When a (11-21)-oriented surface of nickel nitride (Ni3N) [P6322, #182] (top layer a half-occupied layer of N, then 3 Ni) is calculated with DFT-r2SCAN, the directionally averaged tensile surface stress is 2.4 N/m.